Calculated properties

- monoclinic Al₇FeNb₈O₃₂ (space group Pm): r2SCAN meta-GGA bulk modulus B 190 GPa
- monoclinic As₅STh₃ (space group C2/m): r2SCAN meta-GGA bulk modulus B 95 GPa
- monoclinic AlCd₄InMg₁₀Se₁₆Tl₂ (space group Pm): r2SCAN meta-GGA bulk modulus B 46 GPa
- tetragonal As₃CsZn₄ (space group P4/mmm): r²SCAN+rVV10 bulk modulus B 42 GPa
- rhombohedral Co₆IrMg₃P₆Zn (space group R3̄m): r2SCAN meta-GGA bulk modulus B 187 GPa
- trigonal Au₂N₄Zr₅ (space group P3̄m1): r2SCAN meta-GGA bulk modulus B 191 GPa
- hexagonal CsHf₂N₅Zr₂ (space group P6₃/mmc): r²SCAN+rVV10 bulk modulus B 166 GPa
- triclinic Cu₄SiSnTe₆ (space group P1): r²SCAN+rVV10 bulk modulus B 57 GPa
- orthorhombic Al₂MnScSiZr (space group Cmc2₁): r2SCAN meta-GGA bulk modulus B 109 GPa
- Ti2Co3Ga (space group P-3m1): r2SCAN meta-GGA bulk modulus B 179 GPa
- Mg2Ge3O8 (space group P4332): r2SCAN meta-GGA bulk modulus B 149 GPa
- monoclinic Ge₄Lu₇O₂₀Tl (space group Pc): r2SCAN meta-GGA bulk modulus B 94 GPa
- HfZrNi6 (space group Fm-3m): DFT (PBEsol) bulk modulus B 196 GPa
- triclinic CoMn₁₁NP₂₃ (space group P1): r2SCAN meta-GGA bulk modulus B 111 GPa
- orthorhombic Co₂InTh₂ (space group Cmmm): r2SCAN meta-GGA bulk modulus B 101 GPa
- cubic FeOsSiTi (space group F4̄3m): r2SCAN meta-GGA bulk modulus B 268 GPa
- monoclinic CuGa₃Ge₆Lu₆Ni₂Y₆ (space group Pm): r2SCAN meta-GGA bulk modulus B 79 GPa
- monoclinic Ag₁₁O₃₆V₁₂ (space group C2): r²SCAN+U bulk modulus B 41 GPa
- hexagonal GaGeTe (gallium germanium telluride) (space group P6₃mc): r²SCAN+D4 bulk modulus B 31 GPa
- orthorhombic MgO₅Si₂ (space group Pbcn): r2SCAN meta-GGA bulk modulus B 112 GPa
- RbYO2 (space group P63/mmc): r²SCAN+rVV10 bulk modulus B 91 GPa
- Rh3Pt8Ge (space group P-3m1): r2SCAN meta-GGA bulk modulus B 256 GPa
- AgReO3 (space group F-43m): r2SCAN meta-GGA bulk modulus B 150 GPa
- KCuU2V2O12 (space group Pc): r2SCAN meta-GGA bulk modulus B 38 GPa
- Sr2LaSbS2 (space group P-3m1): r²SCAN+rVV10 bulk modulus B 44 GPa
- orthorhombic Co₃La₄Si₃ (space group Amm2): r2SCAN meta-GGA bulk modulus B 48 GPa
- triclinic CaK₂O₁₀Si₄ (space group P1̄): r²SCAN+rVV10 bulk modulus B 42 GPa
- orthorhombic KLa₄O₄Te₃Tl (space group Cmmm): r2SCAN meta-GGA bulk modulus B 42 GPa
- hexagonal C₈Ti₁₂Tl₅ (space group P6̄m2): r2SCAN meta-GGA bulk modulus B 150 GPa
- orthorhombic BNbRu (space group Pmma): r2SCAN meta-GGA bulk modulus B 288 GPa
- hexagonal Cu₅S₃ (space group P6₃/mmc): DFT (PBEsol) bulk modulus B 84 GPa
- rhombohedral CaSiF₆ (calcium hexafluorosilicate) (space group R3̄): r2SCAN meta-GGA bulk modulus B 12 GPa